DFT results

formula	symmetry	theory	energy of formation [eV/atom]
MgFe2Mo2O8Cl2	C2/m	r2SCAN meta-GGA	-2.0